Relaxed structures from a DFT study of N2H4 adsorbed on Mo(321) precovered with 1.8 acac per nm²

They can include metastable forms and reference structures, such as a clean host or a free molecule. Learned potentials proposed many of the starting structures, and made any amorphous part.

A slab (C15H25Mo99N2O6), relaxed in rev-vdW-DF2 with the first 45 atoms held:
147
Lattice="13.6343 0 0 -5.9991 12.2436 0 0 0 27.5" pbc="T T F"
Mo 0 0 6
Mo 2.363 1.36 6
Mo 4.727 2.721 6
Mo 7.09 4.081 6
Mo 9.453 5.442 6
Mo -1.818 6.802 6
Mo 0.545 8.162 6
Mo 2.909 9.523 6
Mo 5.272 10.883 6
Mo 9.271 0.291 6.841
Mo 11.635 1.652 6.841
Mo 0.364 3.012 6.841
Mo 2.727 4.373 6.841
Mo 5.09 5.733 6.841
Mo 7.453 7.093 6.841
Mo -3.818 8.454 6.841
Mo -1.454 9.814 6.841
Mo 0.909 11.175 6.841
Mo 4.908 0.583 7.683
Mo 7.272 1.943 7.683
Mo 9.635 3.304 7.683
Mo -1.636 4.664 7.683
Mo 0.727 6.025 7.683
Mo 3.09 7.385 7.683
Mo 5.454 8.745 7.683
Mo 7.817 10.106 7.683
Mo -3.454 11.466 7.683
Mo 0.545 0.875 8.525
Mo 2.909 2.235 8.525
Mo 5.272 3.595 8.525
Mo 7.635 4.956 8.525
Mo 9.998 6.316 8.525
Mo -1.272 7.677 8.525
Mo 1.091 9.037 8.525
Mo 3.454 10.397 8.525
Mo 5.817 11.758 8.525
Mo 9.817 1.166 9.366
Mo 12.18 2.526 9.366
Mo 0.909 3.887 9.366
Mo 3.272 5.247 9.366
Mo 5.636 6.608 9.366
Mo 7.999 7.968 9.366
Mo -3.272 9.328 9.366
Mo -0.909 10.689 9.366
Mo 1.454 12.049 9.366
Mo 3.083 0.117 10.218
Mo 5.454 1.475 10.221
Mo 7.824 2.829 10.223
Mo 10.181 4.184 10.223
Mo -1.104 5.563 10.219
Mo 1.265 6.921 10.214
Mo 3.631 8.279 10.218
Mo 6.001 9.627 10.223
Mo -5.277 10.999 10.21
Mo 12.381 0.401 11.027
Mo 8.21 5.849 11.043
Mo -3.08 7.199 11.027
Mo 4.022 11.301 11.045
Mo 1.107 1.779 11.062
Mo 3.474 3.149 11.062
Mo 5.841 4.504 11.073
Mo -0.721 8.585 11.081
Mo 1.659 9.95 11.08
Mo 1.453 4.781 11.827
Mo 7.993 0.691 11.896
Mo 10.368 2.048 11.915
Mo -0.897 3.423 11.92
Mo 3.808 6.162 11.906
Mo 6.178 7.473 11.86
Mo 8.552 8.851 11.913
Mo -2.744 10.207 11.879
Mo -0.394 11.585 11.87
Mo 6.547 10.473 12.741
Mo 3.67 0.967 12.771
Mo 6.018 2.317 12.765
Mo 8.369 3.703 12.788
Mo 10.749 5.057 12.756
Mo -0.531 6.423 12.791
Mo 1.815 7.773 12.764
Mo 4.209 9.168 12.778
Mo -4.689 11.867 12.794
Mo 12.922 1.219 13.532
Mo 1.66 2.638 13.458
Mo 3.942 4 13.48
Mo 6.288 5.357 13.467
Mo -2.558 8.045 13.545
Mo -0.195 9.47 13.468
Mo 2.107 10.822 13.461
Mo 8.702 6.756 13.566
Mo 4.532 12.221 13.584
Mo 10.851 3.007 14.279
Mo -0.266 4.196 14.275
Mo 1.968 5.619 14.274
Mo 4.436 7.091 14.29
Mo 6.695 8.322 14.333
Mo -4.594 9.839 14.285
Mo 6.147 0.218 14.389
Mo 8.544 1.615 14.368
Mo -2.159 10.978 14.355
C 11.893 0.609 15.607
C 9.957 7.4 15.594
C -0.758 1.709 15.729
H 2.7 8.389 15.686
C 10.426 0.686 15.824
O -1.24 3.041 15.785
C 8.482 7.517 15.806
C -2.67 8.467 15.752
O 7.107 1.302 15.912
O 9.901 2 15.933
H 10.334 6.431 15.94
O 7.943 8.837 15.899
O -3.154 9.791 15.859
H 6.315 11.899 15.945
O -1.14 12.008 15.975
N 3.186 7.593 16.152
N 2.172 6.55 16.348
H 0.802 0.455 16.515
H 1.22 2.187 16.48
H -1.119 7.177 16.501
H -0.705 8.917 16.544
C 0.404 1.468 16.666
C -1.517 8.185 16.694
H 4.303 10.984 16.732
H 8.322 5.597 16.763
H 1.319 6.93 16.78
H 6.842 6.581 16.874
C 7.943 6.618 16.9
H 2.802 11.93 16.88
C 3.9 11.994 16.898
H 7.444 3.684 16.986
H 2.575 5.835 16.966
H 3.579 7.912 17.05
C 6.725 1.707 17.106
C 4.734 0.203 17.209
H -3.353 12.064 17.428
C 5.615 1.148 17.741
H 0.073 1.574 17.718
C 7.499 2.835 17.691
H -1.856 8.242 17.748
H 8.567 2.583 17.781
H 10.218 0.098 17.9
H 8.264 6.989 17.892
C -2.418 11.914 17.99
H -2.325 10.826 18.129
H 5.397 1.506 18.746
H 7.095 3.141 18.663
H 3.504 0.16 18.968

A slab (C15H25Mo99N2O6), relaxed in rev-vdW-DF2 with the first 45 atoms held:
147
Lattice="13.6343 0 0 -5.9991 12.2436 0 0 0 27.5" pbc="T T F"
Mo 0 0 6
Mo 2.363 1.36 6
Mo 4.727 2.721 6
Mo 7.09 4.081 6
Mo 9.453 5.442 6
Mo -1.818 6.802 6
Mo 0.545 8.162 6
Mo 2.909 9.523 6
Mo 5.272 10.883 6
Mo 9.271 0.291 6.841
Mo 11.635 1.652 6.841
Mo 0.364 3.012 6.841
Mo 2.727 4.373 6.841
Mo 5.09 5.733 6.841
Mo 7.453 7.093 6.841
Mo -3.818 8.454 6.841
Mo -1.454 9.814 6.841
Mo 0.909 11.175 6.841
Mo 4.908 0.583 7.683
Mo 7.272 1.943 7.683
Mo 9.635 3.304 7.683
Mo -1.636 4.664 7.683
Mo 0.727 6.025 7.683
Mo 3.09 7.385 7.683
Mo 5.454 8.745 7.683
Mo 7.817 10.106 7.683
Mo -3.454 11.466 7.683
Mo 0.545 0.875 8.525
Mo 2.909 2.235 8.525
Mo 5.272 3.595 8.525
Mo 7.635 4.956 8.525
Mo 9.998 6.316 8.525
Mo -1.272 7.677 8.525
Mo 1.091 9.037 8.525
Mo 3.454 10.397 8.525
Mo 5.817 11.758 8.525
Mo 9.817 1.166 9.366
Mo 12.18 2.526 9.366
Mo 0.909 3.887 9.366
Mo 3.272 5.247 9.366
Mo 5.636 6.608 9.366
Mo 7.999 7.968 9.366
Mo -3.272 9.328 9.366
Mo -0.909 10.689 9.366
Mo 1.454 12.049 9.366
Mo 3.097 0.109 10.216
Mo 5.452 1.47 10.219
Mo 7.809 2.84 10.223
Mo 10.175 4.193 10.223
Mo -1.096 5.559 10.221
Mo 1.277 6.901 10.217
Mo 3.63 8.283 10.214
Mo 5.992 9.643 10.223
Mo -5.274 11 10.213
Mo 3.49 3.129 11.043
Mo 5.831 4.478 11.024
Mo -0.703 8.57 11.04
Mo 1.653 9.915 11.026
Mo 12.382 0.433 11.069
Mo 1.119 1.782 11.066
Mo 8.19 5.872 11.08
Mo -3.07 7.222 11.073
Mo 4.006 11.308 11.075
Mo 7.984 0.68 11.888
Mo 10.338 2.058 11.882
Mo -0.92 3.438 11.909
Mo 1.46 4.76 11.851
Mo 3.826 6.13 11.91
Mo 6.17 7.495 11.878
Mo 8.537 8.883 11.906
Mo -2.723 10.201 11.859
Mo -0.359 11.571 11.913
Mo 1.828 7.746 12.747
Mo 3.649 0.984 12.768
Mo 6.048 2.333 12.767
Mo 8.384 3.683 12.787
Mo 10.723 5.036 12.763
Mo -0.507 6.432 12.775
Mo 4.193 9.156 12.794
Mo 6.559 10.502 12.751
Mo -4.687 11.864 12.772
Mo 12.854 1.277 13.463
Mo 1.573 2.632 13.457
Mo 6.365 5.33 13.532
Mo 8.702 6.741 13.483
Mo -2.608 8.075 13.464
Mo 2.177 10.76 13.546
Mo 4.546 12.19 13.465
Mo 3.987 4.041 13.561
Mo -0.202 9.483 13.557
Mo 6.13 0.305 14.285
Mo -0.293 4.307 14.267
Mo 1.994 5.596 14.338
Mo 4.315 7.105 14.288
Mo 6.708 8.261 14.326
Mo -4.472 9.801 14.277
Mo -2.191 11.062 14.333
Mo 8.592 1.458 14.37
Mo 10.884 2.922 14.377
H 7.565 11.351 15.54
C 5.265 4.673 15.594
C 1.058 10.09 15.595
O 7.577 0.247 15.847
C 3.788 4.769 15.802
C 6.263 5.749 15.751
C -0.414 10.197 15.802
C 2.06 11.163 15.752
H 5.656 3.705 15.928
O -1.593 3.869 15.897
O 3.239 6.083 15.917
O 5.78 7.069 15.871
H 1.445 9.121 15.931
O -0.95 11.514 15.914
O 9.633 2.493 15.99
N 7.921 10.518 16.062
N 6.799 9.603 16.188
H 7.893 4.502 16.408
H 5.921 10.115 16.364
H 8.228 6.238 16.515
H 3.599 9.873 16.531
H 4.021 11.618 16.55
H 3.606 2.805 16.686
C 7.445 5.473 16.652
H -0.634 8.236 16.669
C 3.207 10.887 16.703
H 2.145 3.805 16.832
H -2.071 9.269 16.845
C 3.245 3.83 16.862
C -0.97 9.265 16.862
H 6.968 8.953 16.966
H 8.267 10.827 16.98
C -1.844 4.118 17.165
C 9.667 2.787 17.274
H -0.757 5.947 17.269
H 7.576 2.47 17.625
H 7.133 5.472 17.716
C 10.68 3.581 17.821
C -0.86 5.01 17.844
H 2.863 10.959 17.754
H 3.567 4.159 17.868
H 0.139 4.543 17.855
H -0.627 9.575 17.868
C 8.545 2.248 18.101
H 8.601 1.15 18.162
H 10.585 3.818 18.881
H -1.159 5.243 18.873
H 8.563 2.668 19.113

A slab (C15H25Mo99N2O6), relaxed in rev-vdW-DF2 with the first 45 atoms held:
147
Lattice="13.6343 0 0 -5.9991 12.2436 0 0 0 27.5" pbc="T T F"
Mo 0 0 6
Mo 2.363 1.36 6
Mo 4.727 2.721 6
Mo 7.09 4.081 6
Mo 9.453 5.442 6
Mo -1.818 6.802 6
Mo 0.545 8.162 6
Mo 2.909 9.523 6
Mo 5.272 10.883 6
Mo 9.271 0.291 6.841
Mo 11.635 1.652 6.841
Mo 0.364 3.012 6.841
Mo 2.727 4.373 6.841
Mo 5.09 5.733 6.841
Mo 7.453 7.093 6.841
Mo -3.818 8.454 6.841
Mo -1.454 9.814 6.841
Mo 0.909 11.175 6.841
Mo 4.908 0.583 7.683
Mo 7.272 1.943 7.683
Mo 9.635 3.304 7.683
Mo -1.636 4.664 7.683
Mo 0.727 6.025 7.683
Mo 3.09 7.385 7.683
Mo 5.454 8.745 7.683
Mo 7.817 10.106 7.683
Mo -3.454 11.466 7.683
Mo 0.545 0.875 8.525
Mo 2.909 2.235 8.525
Mo 5.272 3.595 8.525
Mo 7.635 4.956 8.525
Mo 9.998 6.316 8.525
Mo -1.272 7.677 8.525
Mo 1.091 9.037 8.525
Mo 3.454 10.397 8.525
Mo 5.817 11.758 8.525
Mo 9.817 1.166 9.366
Mo 12.18 2.526 9.366
Mo 0.909 3.887 9.366
Mo 3.272 5.247 9.366
Mo 5.636 6.608 9.366
Mo 7.999 7.968 9.366
Mo -3.272 9.328 9.366
Mo -0.909 10.689 9.366
Mo 1.454 12.049 9.366
Mo 3.095 0.11 10.216
Mo 5.455 1.478 10.218
Mo 7.809 2.829 10.222
Mo 10.175 4.194 10.209
Mo -1.093 5.554 10.221
Mo 1.265 6.912 10.217
Mo 3.638 8.272 10.213
Mo 6 9.636 10.217
Mo -5.279 11.003 10.218
Mo 12.383 0.411 11.039
Mo 5.839 4.495 11.042
Mo 8.187 5.841 11.026
Mo -0.702 8.578 11.049
Mo 1.647 9.928 11.027
Mo 1.101 1.792 11.072
Mo 3.468 3.138 11.077
Mo -3.073 7.218 11.072
Mo 4.024 11.3 11.072
Mo 10.371 2.058 11.85
Mo 8.005 0.703 11.924
Mo -0.916 3.416 11.89
Mo 1.443 4.801 11.914
Mo 3.822 6.126 11.856
Mo 6.181 7.496 11.917
Mo 8.543 8.858 11.917
Mo -2.721 10.208 11.857
Mo -0.352 11.582 11.921
Mo -4.672 11.832 12.746
Mo 3.635 0.96 12.763
Mo 6.015 2.386 12.78
Mo 8.403 3.679 12.757
Mo 10.724 5.05 12.763
Mo -0.545 6.442 12.764
Mo 1.859 7.767 12.759
Mo 4.164 9.142 12.78
Mo 6.565 10.519 12.785
Mo 12.86 1.288 13.506
Mo 1.612 2.627 13.523
Mo 3.927 4.01 13.468
Mo 8.723 6.653 13.535
Mo -2.568 8.089 13.457
Mo 4.557 12.193 13.473
Mo 6.342 5.411 13.571
Mo -0.181 9.495 13.572
Mo 2.196 10.746 13.553
Mo 6.099 0.339 14.258
Mo 8.618 1.495 14.275
Mo 10.877 2.949 14.32
Mo -0.413 4.338 14.34
Mo 2.055 5.674 14.287
Mo 6.636 8.48 14.264
Mo -4.483 9.635 14.274
Mo 4.358 6.952 14.356
Mo -2.172 11.013 14.355
H 2.068 0.849 15.438
N 0.059 1.041 15.631
N 1.402 1.638 15.59
C 7.607 6.072 15.594
C 1.069 10.18 15.585
C 8.613 7.146 15.734
C 2.082 11.25 15.743
O 7.62 0.345 15.776
C 6.131 6.17 15.817
O 8.153 8.48 15.793
C -0.409 10.297 15.828
H 0.119 0.057 15.938
H 7.999 5.111 15.95
O 0.733 5.225 15.901
O 5.589 7.483 15.928
O -0.936 11.617 15.912
O -1.635 3.753 15.963
H 1.454 9.221 15.954
H -0.509 1.576 16.299
H 1.623 2.103 16.482
H 10.189 5.874 16.467
H -3.051 7.603 16.493
H 4.032 11.716 16.549
H 3.626 9.983 16.575
H 5.947 4.211 16.712
C 9.777 6.874 16.657
C 3.215 10.993 16.711
H -0.675 8.366 16.768
H 4.5 5.227 16.881
C 5.6 5.239 16.892
C -0.923 9.422 16.955
H -2.017 9.508 17.041
C 0.513 5.368 17.198
C -1.606 4.013 17.265
H 1.668 7.154 17.402
H 9.934 3.799 17.656
H 9.455 6.941 17.716
C -0.589 4.784 17.835
H 2.855 11.101 17.753
H 10.87 2.331 17.931
H 5.943 5.571 17.89
H 2.504 5.694 17.935
C 1.52 6.193 17.927
H -0.475 9.734 17.917
C 10.899 3.43 18.047
H -0.667 4.959 18.908
H 1.214 6.388 18.962
H 10.971 3.675 19.113

A slab (C15H25Mo99N2O6), relaxed in rev-vdW-DF2 with the first 45 atoms held:
147
Lattice="13.6343 0 0 -5.9991 12.2436 0 0 0 27.5" pbc="T T F"
Mo 0 0 6
Mo 2.363 1.36 6
Mo 4.727 2.721 6
Mo 7.09 4.081 6
Mo 9.453 5.442 6
Mo -1.818 6.802 6
Mo 0.545 8.162 6
Mo 2.909 9.523 6
Mo 5.272 10.883 6
Mo 9.271 0.291 6.841
Mo 11.635 1.652 6.841
Mo 0.364 3.012 6.841
Mo 2.727 4.373 6.841
Mo 5.09 5.733 6.841
Mo 7.453 7.093 6.841
Mo -3.818 8.454 6.841
Mo -1.454 9.814 6.841
Mo 0.909 11.175 6.841
Mo 4.908 0.583 7.683
Mo 7.272 1.943 7.683
Mo 9.635 3.304 7.683
Mo -1.636 4.664 7.683
Mo 0.727 6.025 7.683
Mo 3.09 7.385 7.683
Mo 5.454 8.745 7.683
Mo 7.817 10.106 7.683
Mo -3.454 11.466 7.683
Mo 0.545 0.875 8.525
Mo 2.909 2.235 8.525
Mo 5.272 3.595 8.525
Mo 7.635 4.956 8.525
Mo 9.998 6.316 8.525
Mo -1.272 7.677 8.525
Mo 1.091 9.037 8.525
Mo 3.454 10.397 8.525
Mo 5.817 11.758 8.525
Mo 9.817 1.166 9.366
Mo 12.18 2.526 9.366
Mo 0.909 3.887 9.366
Mo 3.272 5.247 9.366
Mo 5.636 6.608 9.366
Mo 7.999 7.968 9.366
Mo -3.272 9.328 9.366
Mo -0.909 10.689 9.366
Mo 1.454 12.049 9.366
Mo 3.095 0.099 10.215
Mo 5.453 1.479 10.213
Mo 7.811 2.845 10.223
Mo 10.177 4.2 10.213
Mo -1.085 5.552 10.218
Mo 1.271 6.913 10.219
Mo 3.627 8.281 10.223
Mo 5.996 9.632 10.222
Mo -5.277 11 10.221
Mo 1.114 1.768 11.039
Mo 3.47 3.115 11.025
Mo -0.689 8.572 11.047
Mo 1.652 9.925 11.027
Mo 12.387 0.418 11.068
Mo 5.826 4.508 11.077
Mo 8.202 5.874 11.072
Mo -3.062 7.224 11.067
Mo 4.014 11.312 11.077
Mo 8 0.705 11.911
Mo 10.371 2.091 11.877
Mo -0.905 3.398 11.86
Mo 1.459 4.77 11.914
Mo 3.8 6.123 11.889
Mo 6.159 7.501 11.882
Mo 8.532 8.878 11.914
Mo -2.72 10.203 11.851
Mo -0.359 11.571 11.914
Mo 3.638 0.95 12.742
Mo 6 2.364 12.789
Mo 8.382 3.696 12.767
Mo 10.761 5.052 12.778
Mo -0.538 6.429 12.77
Mo 1.864 7.779 12.77
Mo 4.202 9.124 12.791
Mo 6.539 10.48 12.767
Mo -4.687 11.872 12.775
Mo 12.83 1.276 13.464
Mo 3.99 3.961 13.546
Mo 6.359 5.391 13.467
Mo 8.673 6.715 13.462
Mo -2.606 8.076 13.457
Mo 2.191 10.756 13.54
Mo 4.548 12.168 13.47
Mo 1.622 2.673 13.559
Mo -0.187 9.49 13.575
Mo 8.548 1.451 14.238
Mo 6.102 0.311 14.27
Mo 10.95 3.004 14.314
Mo -0.374 4.247 14.315
Mo 1.938 5.75 14.283
Mo -4.472 9.749 14.268
Mo -2.185 11.037 14.345
Mo 4.41 6.904 14.37
Mo 6.697 8.367 14.378
C 2.884 3.299 15.603
C 1.096 10.175 15.617
O 7.605 0.348 15.813
C 1.409 3.386 15.8
C 3.874 4.38 15.757
O 3.382 5.703 15.845
C -0.384 10.248 15.817
C 2.083 11.264 15.751
H 3.281 2.335 15.941
O 0.857 4.699 15.907
O 7.859 9.307 15.897
O -0.948 11.554 15.924
H 9.162 4.156 15.955
O 5.447 7.945 15.99
H 1.501 9.221 15.975
H 10.773 5.673 16.103
N 10.09 3.807 16.246
H 5.466 3.121 16.504
H 5.841 4.861 16.531
H 3.717 10.044 16.452
H 4.04 11.788 16.511
H 1.217 1.428 16.68
C 5.041 4.119 16.686
H -0.54 8.287 16.711
C 3.264 11.02 16.664
H -0.239 2.432 16.838
H -2.018 9.263 16.845
C 0.863 2.452 16.863
H -1.871 4.69 16.93
N 10.772 4.967 16.86
C -0.918 9.306 16.88
H 9.912 3.147 17.012
C 7.613 9.552 17.167
C 5.473 8.248 17.271
H -4.909 11.364 17.286
H 3.381 7.929 17.598
H 4.707 4.175 17.741
H 2.945 11.05 17.725
C 6.492 9.033 17.82
H 1.193 2.775 17.869
H -0.607 9.646 17.886
H -4.032 9.938 17.853
C -5.023 10.423 17.852
C 4.344 7.723 18.094
H 4.407 6.627 18.18
H 6.399 9.27 18.879
H 8.319 10.647 18.884
H 4.344 8.165 19.097
